DFT results

## O3Sc2 (R-3c, no. 167)
rigid-ion Morse (force field) results
energy relative to the Pbca structure: -29.33 meV/atom